Computed values

[r2SCAN meta-GGA] Y2SSeH2 [P-3m1] (remark: without LO-TO splitting): highest Γ-point phonon frequency = 1140 cm⁻¹
[DFT (PBEsol)] Ca₂MgTe₃ [P3̄m1, no. 164] (remark: without LO-TO splitting): highest Γ-point phonon frequency = 244 cm⁻¹
[HSE06 hybrid DFT] Ti₃C₂N [P3̄m1, no. 164], fixed Zr₃C₂N cell (remark: without LO-TO splitting): highest Γ-point phonon frequency = 536 cm⁻¹
[MS2] Hf2ZrCN2 [I4mm]: DOS within ~0.2 eV of E_F = 0.238 states/eV per atom
[PET-OMat-S (machine-learned potential)] In₆NP₂As₃ [P3m1, no. 156]: softest optical mode frequency at q = 0 (negative if unstable) = 28.21 cm⁻¹
[AM05] Mg₂GeO₄ [P3̄m1, no. 164]: computed band gap = 3.57 eV; vs expt.: Mg2GeO4 (spinel, Fd-3m): optical gap = 5.1 eV (film, spectroscopic ellipsometry)
[PBEsol+DMFT] AgNi₂VS₄ [P4̄2m, no. 111], [110] axis strained uniaxially by -1.2%: largest paramagnetic-state d-shell local moment at long times = 0.458 μB, largest equal-time local magnetic moment of any d shell = 1.766 μB, effective mass enhancement = 1.967
[r2SCAN meta-GGA] Cu₂BeSiS₃Se [Cm, no. 8]: average distance from the Be site to its 4 nearest neighbors = 2.182 Å
[r2SCAN meta-GGA] TaRhPtZn [I4̄m2, no. 119]: cell length a = 3.983 Å, c-axis lattice parameter = 7.482 Å, density = 15.23 g/cc, mean nearest-neighbor separation = 2.732 Å
[DFT (PBEsol)] ordered Cs₀.₅Rb₀.₅LiS [P4mm, no. 99]: C13 = 15.54 GPa, C33 = 28.68 GPa, C44 = 12.37 GPa, VRH Poisson's ratio = 0.235, longitudinal wave speed c_L in a polycrystal = 3.551 km s⁻¹, polycrystalline shear wave velocity = 2.090 km s⁻¹
[vdW-DF-cx] MgNbCu4 [F-43m]: DOS within ~0.2 eV of E_F = 0.819 states/eV per atom
[r2SCAN+rVV10] ordered Hf₀.₂Zr₀.₈Se₂ [P3̄m1, no. 164], [112̄0] axis strained uniaxially by +1%: computed band gap = 0.61 eV